DFT results

When Hf5CN4 (space group #87) is calculated with PET-OMat-S (machine-learned potential), the energy of formation is -1.68 eV per atom.

We ran rSCAN on MgIn2O4 (space group I4/mmm) (remark: doubtful: it includes the strain energy of another functional's geometry) and found that its energy of formation is -1.75 eV per atom.

When Pb2Ni3F10 (space group #12) is calculated with PBE+U, the energy of formation is -2.45 eV per atom.

We ran PET-OMat-S (machine-learned potential) on CrMnTe2 (space group #58) and found that its energy of formation is -0.09 eV per atom.